gaseous C2F5CH=CH2⁺, doublet, cation of: 3,3,4,4,4-pentafluoro-1-butene; ωB97X-D3(BJ); Hirshfeld spin population on the CH2 group: 0.47; Hirshfeld spin population on the CH group: 0.41; Hirshfeld spin population on each C atom that bears no H: 0.04; lowest Hirshfeld spin population on one F atom: 0.00; highest Hirshfeld spin population on one F atom: 0.02